First-principles data

* amorphous In-Zn oxide (In:Zn = 1:5), Zn atom (neighbours O at 1.95, 2.02, 2.02 and 2.11 Å; H at 1.69 Å; nearest metal Zn at 2.95 Å; 1.69 Å from the defect) at interstitial H (charge 0; as H on metal; nearest metals Zn at 1.7 Å, Zn at 1.7 Å, Zn at 2.4 Å, Zn at 2.7 Å and Zn at 2.8 Å): LAK on r²SCAN geometries (remark: a learned potential made the glass; this form is never the stable one in HSE06) net s spin on the atom (in its PAW sphere) -0.009 electrons, net p spin on the atom (in its PAW sphere) -0.007 electrons, net d spin on the atom (in its PAW sphere) 0.105 electrons
* amorphous indium gallium zinc oxide (In:Ga:Zn = 1:4:1 in atomic ratio) with interstitial hydrogen, averaged over 4 sites surrounded by 1 Ga: hybrid DFT (HSE06) (remark: a learned potential made the glass; not checked against measurements; in r2SCAN it would probably ionise first at some sites; a larger cell would probably lower r2SCAN's barrier at some sites) lowest single-hop barrier (charge -1, from H on metal to a hydroxyl) 1.56 eV
* aluminum nitride, K-on-Al substitution, direction-averaged, q = -2, n_def = 1e20 cm⁻³, carrier-phonon scattering not included: PBEsol (partly with r²SCAN force constants) + T-matrix and Boltzmann transport (remark: the same calculation in r2SCAN missed its lab check on dopants that give free carriers; the defect's scattering is probably a little low) reduction of the lattice thermal conductivity at 300 K 64 %, added thermal resistivity at 300 K 5.8 m K/kW
* Σ3 (110) twist grain boundary in diamond-cubic Si: hybrid DFT (HSE06) (remark: not checked against measurements) work of separation 2.76 J/m²
* gas-phase dissociation ScEtCl2 → ScEtCl + Cl: CCSD(T)//ωB97X-D3(BJ) (remark: not checked against measurements) bond dissociation energy at 0 K 5.51 eV
* an isolated pair of neutral Si and Ga atoms, lowest electronic state found, relative to the separate atoms: scalar-relativistic r²SCAN (remark: not checked against measurements) interaction energy (0.2 Å apart) 8277.5 eV, interaction energy (0.25 Å apart) 5186.8 eV, interaction energy (0.3 Å apart) 3389.3 eV, interaction energy (0.35 Å apart) 2284.8 eV, interaction energy (0.4 Å apart) 1591.0 eV, interaction energy (0.45 Å apart) 1146.7 eV
* zinc oxide (space group P63mc), Na_Zn at the (11-20) prismatic stacking fault, R = 1/2[1-101], q = -1: HSE06 on r²SCAN geometries (remark: not checked against measurements) segregation energy (on the site nearest the fault plane, negative if bound) -0.136 eV
* beta-gallium oxide, interstitial C, spin magnetic moments of 1 and 0 μB in charge states +3 and +2, respectively, metastable in charge state +2: hybrid DFT (HSE06) (remark: one charge is never the lowest (negative U); a lower electronic state was found; such energies were too low in their lab check) vertical photoionization energy (electron release from charge +2) 4.10 eV
* monoclinic hafnium oxide, interstitial N, charge +2, spin 1/2, about C1 symmetry, nucleus: Hf with 7 O at 2.03 to 2.43 Å, 3.28 Å from the atom with the most spin: DD-PBE0 on HSE06 geometries net spin on the atom (in its Voronoi cell) 0.007 electrons
* gas-phase reaction Ti(C5Me5)I3 → Ti(C5Me5)I2 + I: a collision-limit estimate on r²SCAN-D4//PBE0-D3(BJ) (remark: not checked against measurements; the functionals disagree widely) log10 of an upper bound on the high-pressure rate constant in s⁻¹ (200 °C) -8.6, log10 of an upper bound on the high-pressure rate constant in s⁻¹ (300 °C) -4.1, log10 of an upper bound on the high-pressure rate constant in s⁻¹ (400 °C) -0.9
* Al2Lu (space group Fd-3m), antisite disorder, long-range order parameter 0.76, where 1 is ordered and 0 random: DFT-PBEsol root-mean-square displacement of the atoms from their lattice sites 0.17 Å, largest principal strain against the perfect crystal at equal volume (in any cell, uncertain by up to 2 points) 0.9 %
* Σ33 (714)[11-2] symmetric tilt grain boundary in bcc W: DFT (r2SCAN) (remark: this method missed its lab check) grain boundary energy 2.904 J/m², excess volume per area 0.37 Å
* gas-phase reaction CH3NH2 → CH3 + NH2: a collision-limit estimate on r²SCAN-D4//PBE0-D3(BJ) with Lindemann falloff (remark: not checked against measurements) log10 of an upper bound on the rate constant in s⁻¹ (300 °C, in 100 Pa of N2) -13.9
* a bilayer of α-In2Se3-type In2S3 (fourfold side down) in AbBcA CbBaC stacking, sites lettered from the bottom, anions in capitals: optB86b-vdW (remark: not checked against measurements; rough, as the gap is nearly or fully closed; a layer's own planes slip at some shifts, so it may keep its form only by symmetry) valence band maximum relative to the vacuum above -7.157 eV, conduction band minimum relative to the vacuum above -7.143 eV
* gas-phase dissociative electron attachment e⁻ + GaMe2(CF3) → GaMe2⁻ + CF3: r²SCAN-D4//ωB97X-D3(BJ) (remark: not checked against measurements) thermochemical threshold energy at 0 K 2.17 eV
* tetragonal (P42/nmc) HfO2 with Sn on 6.25% of the cation sites, clamped to the polar phase's (111) plane at 0% biaxial strain, in its own lowest orientation, one quasi-random Hf30Sn2O64 cell: r²SCAN+rVV10 (remark: the tetragonal cell is distorted, and is tetragonal only on average) mean Bader charge of Sn 2.59 e, mean Bader charge of Hf 2.74 e, mean Bader charge of O -1.36 e
* Ru(0001) with a quarter monolayer of atomic oxygen adsorbed at hcp hollows in a (2×2) arrangement, Cl atom (bonded to Mo; one of 2 alike) of intact adsorbed MoOCl4, θ = 0.99 nm⁻²: r²SCAN ΔSCF on r²SCAN+rVV10 geometries (remark: its lab check passed, but had no case like this; at best metastable, as a reacted form is lower) core-level Cl 2p3/2 binding energy (from the Fermi level, calibrated to one measured line) 197.50 eV
* clean CoSi2(111) with the surface stacking sequence Si/Co/Si, Al atom (in C2H5Al; bonded to C, and to 3 Si and 3 Co of the surface) of reacted AlEt3 (split into C2H5Al (on Co and Si) and 2 × C2H5 (on Si)), θ = 0.91 nm⁻²: r²SCAN on r²SCAN+rVV10 geometries (remark: other products may be lower) Bader charge of Al (ground state) 2.05 e, Bader charge of Al (with the core hole, counting its charge) 0.83 e, adsorbate's gain of Bader electrons with the core hole (which overstates the charge transfer) 2.05
* isolated Na atom on substrate-free single-layer h-BN with a 21.8° misorientation tilt boundary of pentagons and heptagons having homonuclear N-N bonds: rev-vdW-DF2 on r²SCAN+rVV10 geometries (remark: not checked against measurements) barrier to pass through the sheet from where it lands (from above) 5.35 eV, barrier to pass through the sheet from where it lands (from below) 5.32 eV
* hydrogen interstitial in melt-quenched amorphous InGaZnO4 (270 K/ps), sample #2 (168 atoms), Fermi level at the CBM, relative to ½H2: HSE06 (relaxed in HSE06) (remark: a learned potential made the glass; not checked against measurements) formation energy at the most stable site (charge +1) -1.16 eV, formation energy at the most stable site (charge -1, counting only the hydride at -1) 0.48 eV
* oxygen interstitial near the heterointerface of an amorphous Al2O3 film on amorphous InGaZnO4, on the a-InGaZnO4 side, 2.3 Å from interface 1, bonds: 2 O at charge +2, 2 Ga and 1 Zn at charge -2: hybrid DFT (HSE06) (remark: one site in one model; the defect moves or rebonds away from this site) net spin moment (charge state -1) 1 μB, length of the O atom's shortest bond, to Ga (charge state -1) 1.825 Å, intrinsic atomic orbital (IAO) charge of the O atom (charge state -1) -0.92 e, largest Hirshfeld spin of one atom, on O (charge state -1) 0.51 μB
* alpha-Al2O3 (space group R-3c), C on O's site next to interstitial H, charge -1, C1 symmetry, local vibrational mode: the 3rd highest of 4, an asymmetric Al-C-Al stretch: DFT (r2SCAN) (remark: its lab check passed, but had no case like this) harmonic wavenumber 1028 cm-1, harmonic wavenumber (D in place of the defect's H) 1012 cm-1, harmonic wavenumber (¹³C in place of ¹²C at the defect's C) 1000 cm-1
* dimerized (100) face of Si0.5Ge0.5 (2×1 reconstruction, every dimer atom singly Cl-terminated), reaction Cl* + Ge2H6 → H* + GeH2(GeH3)Cl, at a gas pressure of 10 Pa, in a 1.22 nm² simulation cell: transition-state theory on rev-vdW-DF2//r²SCAN+rVV10 (remark: this method missed its lab check on sticking probabilities; a lower path may exist; a lower, reacted state exists; one random arrangement of the alloy) log10 of the net rate per site in s⁻¹, ignoring competing reactions (150 °C) -12.8, log10 of the net rate per site in s⁻¹, ignoring competing reactions (250 °C) -10.3, log10 of the net rate per site in s⁻¹, ignoring competing reactions (350 °C) -8.6, log10 of the net rate per site in s⁻¹, ignoring competing reactions (450 °C) -7.3
* InAs (F-43m) with Ge on 3.12% of the In sites (5.6×10²⁰ cm⁻³), periodic array of neutral dopants, at the undoped r2SCAN+rVV10 lattice, no spin-orbit coupling: LAK on r²SCAN geometries (remark: not checked against measurements) Fermi level above the conduction band edge (undoped host with as many electrons in rigid bands) 1.183 eV, density of states at the Fermi level (undoped host with as many electrons in rigid bands) 3.2e+21 per eV per cm³
* Hf4CuP (space group P4/mcc): DFT (r2SCAN) lattice constant a 6.439 Å, lattice constant c 5.227 Å
* W-site Na in free-standing 2H-WS2 single layer: rev-vdW-DF2 (remark: such values missed their lab check) transition level above valence band (+1/0) 0.04 eV, transition level below conduction band (+1/0) 1.82 eV, transition level relative to the vacuum level (+1/0) -5.89 eV, transition level above valence band (0/-1) 0.96 eV, transition level below conduction band (0/-1) 0.91 eV, transition level relative to the vacuum level (0/-1) -4.97 eV
* I⁻ formation from gaseous NiOI by electron-induced ion-pair dissociation, leaving NiO⁺: r²SCAN-D4//ωB97X-D3(BJ) (remark: not checked against measurements) thermochemical threshold energy at 0 K 8.84 eV
* bare buckled-dimer Ge(100), p(2×2) cell, following fluorine adsorption to 7.8 × 10¹⁴ cm⁻², removal of one surface atom as GeF(g), periodic surface cell, 1.28 nm² in area: HSE06//r²SCAN+rVV10 (remark: not checked against measurements; a rebuilt layer, which a real surface needn't reach; an upper bound) removal energy (at the easiest site found, with any ligands taken from the surface) 3.74 eV
* amorphous indium gallium zinc oxide with an atomic ratio of In:Ga:Zn = 5:1:3, Zn atom (bonded to 4 O; 3.66 Å from the defect) at an O vacancy (charge 0; the missing O was bonded to 3 In and 1 Ga; nearest metals In at 2.0 Å, In at 2.1 Å, In at 2.3 Å, Ga at 2.6 Å and In at 3.5 Å): DFT (r2SCAN) (remark: not checked against measurements; a learned potential made the glass; it may ionize in a larger cell; with the core hole its sign may differ) initial-state Zn 1s binding-energy shift (relative to its element's mean in the defect-free film) 0.14 eV, initial-state Zn 1s binding-energy shift (relative to the same atom without the defect) -0.10 eV
* amorphous indium gallium zinc oxide with an atomic ratio of In:Ga:Zn = 4:2:3, O atom (bonded to 2 In, 1 Ga and 1 Zn; 2.23 Å from the defect) at an O vacancy holding two H (charge +2; as one H on metal and a hydroxyl; the missing O was bonded to 2 In and 2 Ga; nearest metals Ga at 1.8 Å, Ga at 2.2 Å, In at 2.4 Å, In at 2.5 Å and Zn at 3.5 Å): LAK on r²SCAN geometries (remark: such values missed their lab check; a learned potential made the glass; the sign means little, as η is near 1) quadrupole coupling C_Q of ¹⁷O -2.88 MHz
* substitutional germanium impurity on a host site 0.7 Å below the stepped (211) face of rhodium: rev-vdW-DF2 height of Ge above the clean surface's top atoms -0.66 Å, displacement of Ge from the lattice site 0.09 Å, distance from Ge to the nearest Rh 2.59 Å, Bader charge of Ge 0.41 e, largest displacement of a host atom 0.09 Å
* gaseous SnMe2(NHMe), name: dimethyl(methylamido)tin: ωB97M-V//ωB97X-D3(BJ) (remark: not checked against measurements) adiabatic ionization energy 6.06 eV